Within r²SCAN, aluminum interstitial at the C-core Lomer edge dislocation in SiC (F$\bar{4}$3m) (Burgers vector 1/2⟨110⟩, line along ⟨110⟩, glide plane (001), core structure: 5/7 ring, one defect per 12.3 Å of line) (remark: the crystal between the cell's cores is strongly sheared) is found to have a d$_{NN}$(Al), bulk, q = +3 of 1.89 Å and a Löwdin partial charge of Al in the bulk for the +3 charge state of 0.89 e.